* Ba5Sr2 (space group R-3m), (11-20) surface plane, 3.4 Å film: r²SCAN calculated band gap 0.00 eV
* NiO6PtSr2 (space group R-3), (11-20) surface plane, 5.6 Å film: LDA (remark: doubtful: the gap is so narrow that the bands may be crossed or inverted) calculated band gap 0.08 eV